* Yb2Ti2O7 (Fd-3m), +1.5% biaxial strain in the (001) plane: PET-OMat-S+D3(BJ) (machine-learned potential) energy relative to the unstrained structure 6.265 meV/atom, mean in-plane stress (negative in compression) 5.758 GPa
* orthorhombic ScB3N4 (No. 44), constrained to the AlB3N4 lattice: DFT-r2SCAN density of states within about 0.2 eV of the Fermi energy 0.141 states/eV per atom
* ScAl2B2N5 (R3m): PET-OMat-S (machine-learned potential) (remark: without LO-TO splitting) highest optical phonon frequency at Γ 1121 cm^-1
* monoclinic RbAu3S2 (No. 12), -2.25% strain along the [010] axis, no transverse cell relaxation: DFT-PBE energy relative to the unstrained structure 7.323 meV/atom, σ_uniaxial (tensile > 0) -3.477 GPa
* CuI (P3m1), -2% biaxial strain in the (0001) plane: r²SCAN+D3(BJ) theoretical electronic band gap 2.05 eV [measured: unstrained CuI (zincblende, F-43m): band gap = 3.1 eV]
* InTe, two-dimensional structure, +1% in-plane biaxial strain: PW91 (remark: without LO-TO splitting) highest optical phonon frequency at Γ 194 cm^-1
* WZ InP: DFT (LDA) Voigt–Reuss–Hill shear modulus 33.42 GPa, aggregate Young's modulus Y (VRH) 86.66 GPa, elastic constant C11 119.4 GPa, elastic constant C12 52.28 GPa, elastic constant C13 39.34 GPa [measured: InP (F-43m): shear modulus = 33 GPa, Young's modulus = 95 GPa (polycrystal)]
* cubic CoCu (No. 221), at a pressure of 10 GPa: DFT-PBE magnetization M 0.72 μB per atom
* Ca2TiReO6 (Fm-3m): DFT-PBEsol cell volume per atom 11.7 Å³ per atom
* trigonal Te, under uniaxial strain of -0.75% in the [11-20] direction: MACE-MPA-0+D3(BJ) (machine-learned potential) (remark: doubtful: it relaxed to a cell whose proportions differ from the given one's by over 8%) lowest optical-branch frequency at the BZ center (negative for an imaginary mode) 69.05 cm^-1
* trigonal ordered In0.5Sc0.5N (No. 156), under uniaxial strain of -2% in the [1-100] direction: GW (G₀W₀@LDA) theoretical electronic band gap 2.25 eV
* tetragonal Cu2AlGaS4 (No. 82): PET-OMAD-S (machine-learned potential) cell volume per atom 18.2 Å³ per atom
* GaAlPN (Pmm2): PET-OMat-S (machine-learned potential) Debye temperature from elastic wave velocities 552.3 K
* Mg2CdZnO4 (P3m1), P3m1 order with 10% unlike pairs: DFT-PBE relative energy vs. the P3m1 ordering with 20% heteroatomic pairs 4.941 meV/atom
* CsCl-type LuHg (No. 221): SCAN density of states within about 0.2 eV of the Fermi energy 0.483 states/eV per atom, average Fermi velocity 7.413 10⁵ m/s
* MnFe (P4/mmm): MACE-MPA-0 (machine-learned potential) (remark: without LO-TO splitting) highest optical phonon frequency at Γ 136 cm^-1